Calculated properties

Task: estimate the r2SCAN+rVV10//rev-vdW-DF2 result for the reaction 1/3 Ru3(CO)12(g) → Ru(s) + 4 CO(g) (remark: this method missed its lab check, putting depositions too far uphill).
Answer: reaction energy without zero-point or thermal corrections 3.44 eV, free energy of reaction, ΔGr, at 200 °C and a partial pressure of 1 bar for each gas 0.64 eV, free energy of reaction, ΔGr, at 300 °C and a partial pressure of 1 bar for each gas 0.11 eV and free energy of reaction, ΔGr, at 400 °C and a partial pressure of 1 bar for each gas -0.41 eV

Task: estimate the optB88-vdW//rev-vdW-DF2 result for the reaction Ir(CH2CHCHCH2)Cp(g) + 25/2 H2(g) → Ir(s) + 9 CH4(g) (remark: this method missed its lab check, putting depositions too far uphill).
Answer: reaction energy without zero-point or thermal corrections -11.40 eV, free energy of reaction, ΔGr, at 200 °C and a partial pressure of 1 bar for each gas -7.40 eV, free energy of reaction, ΔGr, at 300 °C and a partial pressure of 1 bar for each gas -6.96 eV and free energy of reaction, ΔGr, at 400 °C and a partial pressure of 1 bar for each gas -6.48 eV